compound	symmetry	case	theory	remark	result
tetragonal Na2LiN3H6	P4_2/m, No. 84	sodium-site vacancy (VNa), lattice site 2a (0 0 0), host decomposition products as atomic reservoirs	r2SCAN with HSE06 band edges	further charges may be stable	formation energy with the Fermi level at midgap 1.32 eV
triclinic ordered Hf0.875Zr0.125O2	P1, No. 1	zirconium-site vacancy (VZr)	HSE06	-	(0/1+) charge transition level above the VBM 1.09 eV; (0/1+) charge transition level below the CBM 4.81 eV; (1-/0) charge transition level above the VBM 1.74 eV; (1-/0) charge transition level below the CBM 4.17 eV; (2-/1-) charge transition level above the VBM 1.77 eV; (2-/1-) charge transition level below the CBM 4.14 eV
stannite CdCu2SiTe4	I-42m, No. 121	neutral tellurium-site vacancy (VTe), Te-rich conditions	r2SCAN+rVV10	-	formation energy without structural relaxation 3.44 eV; net magnetic moment change Δμ 0.0 Bohr magnetons
rock-salt lanthanum monophosphide	Fm-3m, No. 225	carbon substitutional on phosphorus (CP), growth conditions most conducive to defect formation	r2SCAN+rVV10 with HSE06 band edges	further charges may be stable	formation energy with the Fermi level at midgap 1.78 eV
beta-anhydrous magnesium sulfate	-	(110) facet, terminated by O over O, from the bulk band edges	r²SCAN	-	electron affinity χ 2.00 eV
cubic IrSbTe	P2_13, No. 198	tellurium-site vacancy (VTe), growth conditions most conducive to defect formation	r2SCAN with HSE06 band edges	further charges may be stable	energy of formation for net charge +2 with the electron chemical potential at the VBM 2.22 eV; energy of formation for net charge +1 with the electron chemical potential at the VBM 2.65 eV; energy of formation for net charge 0 with the electron chemical potential at the VBM 3.20 eV
Be2TeSe	I-42d	Te vacancy	DD-RSH-CAM	-	(1+/2+) charge transition level above the VBM 1.78 eV; (1+/2+) charge transition level below the CBM 1.49 eV; (0/1+) charge transition level above the VBM 1.99 eV; (0/1+) charge transition level below the CBM 1.29 eV; (2-/0) charge transition level above the VBM 2.67 eV; (2-/0) charge transition level below the CBM 0.60 eV
trigonal nickel indium gallium fluoride (NiInGaF6)	P312, No. 149	(11-22) facet, terminated by F over NiInGaF4, from the bulk band edges	r2SCAN+U	-	ionization potential (IP) 6.50 eV